Calculated properties

| crystal | space group | theory | result |
|---|---|---|---|
| Ba2LaCu2NbO8 | I4/mcm | DFT (r2SCAN) | stiffness coefficient c11 280 GPa; stiffness coefficient c12 79.9 GPa; stiffness coefficient c13 85.0 GPa; stiffness coefficient c33 170 GPa; stiffness coefficient c44 63.0 GPa; stiffness coefficient c66 94.1 GPa |
| Tl2HfBr2Cl4 | C2/m | r2SCAN+rVV10 | Cl NQCC (absolute value) 7.47 MHz; highest NQR transition frequency for Cl 3.76 MHz |
| TlBiI4 | C2/c | r2SCAN+rVV10 | Bader partial charge averaged over Tl sites 0.59 e; Bader partial charge averaged over Bi sites 1.19 e; Bader partial charge averaged over I sites -0.44 e |
| Tl2BaThSe4 | P2/m | r2SCAN+rVV10 shifted to the HSE06 gap | computed excess of the optical onset over the energy gap 0.57 eV; absorption threshold for vertical transitions at α = 10 μm⁻¹ 3.20 eV; linear absorption coefficient (direct transitions, 589 nm) 0.17 per μm; ideal solar cell efficiency for a 0.5 μm thick absorber with direct absorption only 12.0 % |
| SrCaGaSn | Amm2 | DFT (r2SCAN) | Bader partial charge averaged over Sr sites 1.33 e; Bader partial charge averaged over Ca sites 1.37 e; Bader partial charge averaged over Ga sites -1.17 e; Bader partial charge averaged over Sn sites -1.52 e |
| BaPtZnIn2 | P4/nmm | DFT (r2SCAN) | mean atomic volume 25 Å^3/atom |
| In3Al | P4/mmm | DFT (r2SCAN) | ρλ product along the least favorable axis 7.62 ×10⁻¹⁶ Ω m² |
| GaCr3Se5 | C2/m | DFT (r2SCAN) | effective hole mass along the crystallographic c axis 0.85 mₑ; hole effective mass perpendicular to the bc plane 1.7 mₑ; b-axis hole mass mh,b 3.1 mₑ |
| LiAgGaF5 | C2/c | r2SCAN shifted to the HSE06 gap | static index of refraction (electronic only) 1.49; ε∞ 2.21; refractive index at a wavelength of 589 nm 1.50; long-wavelength birefringence 0.006; birefringence at a wavelength of 589 nm 0.006; Abbe number 78 |
| C9H3DyO6 | P4322 | r2SCAN+rVV10 | VB1–VB2 splitting 0.00 eV |
| Hf2CuP | P21/m | DFT (r2SCAN) | stiffness coefficient c44 143 GPa; stiffness coefficient c55 95.3 GPa; stiffness coefficient c66 109 GPa; stiffness coefficient c15 -6.3 GPa; stiffness coefficient c25 9.7 GPa; stiffness coefficient c35 -13.3 GPa |
| ErFe6Ge6 | P6/mmm | DFT (r2SCAN) | total magnetization excluding 4f moments 0.00 μB per formula unit |
| Y2TaRu5Si2 | P4/mbm | DFT (r2SCAN) | electronic density of states N(EF) with SO coupling 0.29 per eV per atom; E_coh (SOC) 6.28 eV atom⁻¹ |
| Y3RhPt8 | R3m | DFT (r2SCAN) | average Bader volume of Y 14.3 Å³; average Bader volume of Rh 19.0 Å³; average Bader volume of Pt 19.4 Å³ |
| AgIn | P-6m2 | DFT (r2SCAN) | small-sphere absorption in water over the 400–700 nm range 7.7 μm²/μm³; small-sphere absorption in water over the 700–1350 nm range 2.1 μm²/μm³ |
| TaV5S2 | Immm | DFT (r2SCAN) | ρλ product along the least favorable axis 48.6 ×10⁻¹⁶ Ω m² |
| C16H28N2O5 | P1 | r2SCAN+rVV10 | energy above the hull (EAH) 164 meV atom⁻¹; cohesive energy per atom 4.45 eV atom⁻¹; calculated density 1.30 g/cm³ |
| V3MnGa | C2/m | DFT (r2SCAN) | density of electronic states at εF 0.39 per eV per atom |
| Sr2Mg6IrPt | Fm-3m | DFT (r2SCAN) | CIELAB lightness L* 75; CIELAB a* (+ red, − green) 0.00; b* (CIELAB color) -4; CIELAB chroma C* 4 |
| InGaRhS4 | Imma | DFT (r2SCAN) | Ga NQCC (absolute value) 2.18 MHz; highest NQR transition frequency for Ga 1.14 MHz; rhodium electric field gradient (Vzz) -1.00 ×10²¹ V/m²; quadrupole asymmetry parameter for rhodium 0.22 |
| ScAuIn | P63/mmc | DFT (r2SCAN) | formation energy -0.7 eV atom⁻¹ |
| LaScSb2 | R-3m | r2SCAN+rVV10 | La 5d PDOS at EF (states/eV/La atom) 0.16; La 4f PDOS at EF (states/eV/La atom) 0.033; Sc 3d PDOS at EF (states/eV/Sc atom) 0.13; Sb 5s PDOS at EF (states/eV/Sb atom) 0.001; Sb 5p PDOS at EF (states/eV/Sb atom) 0.093 |
| Am2AtBr3 | P63mc | r2SCAN+rVV10 | effective DOS Nv (T = 300 K) 1.6e+20 per cm³; ΔE to next VB (same spin) 0.00 eV; separation of the valence-band edges of the two spin channels 2.50 eV |
| CsMgAsS3 | P21/m | r2SCAN+rVV10 | band center ε_3p − E_VBM of occupied S states -1.86 eV |
| Ti6PtTe2 | P-62m | DFT (r2SCAN) | per-atom electron population of the occupied Te(5p) states 4.3; band center ε_5p − EF of occupied Te states -5.31 eV |
| Ca3Co2Ge7 | Cmmm | DFT (r2SCAN) | Re εr at 633 nm wavelength -0.21; imaginary part of the dielectric function at 633 nm 15 |
| Y2Zn6Ge3 | P-62m | DFT (r2SCAN) | CIELAB lightness L* 82; CIELAB a* (+ red, − green) -1; b* (CIELAB color) -2; CIELAB chroma C* 2 |
| La8RuAu5 | I-4 | DFT (r2SCAN) | formation energy -0.7 eV atom⁻¹ |
| Ag6In5Ga | Immm | DFT (r2SCAN) | mean atomic volume 20 Å^3/atom |
| InGa4Al | C2/m | DFT (r2SCAN) | unscreened plasma energy of the conduction electrons 7.18 eV; minimum unscreened plasma energy over polarizations 5.87 eV; energy of the lowest plasmon mode 13.16 eV; localized surface plasmon resonance quality factor −ε1/ε2 at 633 nm 0.95; solar energy absorption of an opaque layer 21 %; visible transmittance T_vis at a film thickness of 10 nm 13 % |
| Cs2Rb3ReO6 | C2/m | DFT (r2SCAN) | effective electron mass at 19° to the ab-plane normal 0.77 mₑ; b-axis electron effective mass 0.93 mₑ; effective electron mass at 19° to the a direction 1.3 mₑ |
| antiperovskite Ti3InC | Pm-3m | DFT (r2SCAN) | density of electronic states at εF 0.63 per eV per atom |